DFT results

Within r²SCAN, GaAu (Pnma, orthorhombic) is found to have a net spin moment of 0.00 μB/atom.